{"compound": "InGaZnO₄ (amorphous, quench rate = 3 K/ps)", "system": "O atom (bonded to 1 In and 2 Ga at 1.86 to 2.19 Å), melt-quench model no. 2, without defects", "method": "r2SCAN with semicore states", "remark": "such values missed their lab check; a learned potential made the glass", "¹⁷O NMR quadrupolar coupling parameter C_Q [MHz]": 5.79}